Calculated properties

DFT-HSE06 run on Zn4SeS3 (P-43m), Co on Zn's site, an ordered alloy (remark: this method missed its lab check on levels) finished: zero phonon line (hole capture at charge -1) = 2.82 eV, relaxation energy (hole capture at charge -1) = 0.29 eV, mean phonon energy (hole capture at charge -1) = 26 meV, lower bound on the Huang Rhys factor (hole capture at charge -1) = 11.4, classical barrier to nonradiative capture (hole capture at charge -1) = 5.45 eV, emission peak if radiative (hole capture at charge -1) = 2.52 eV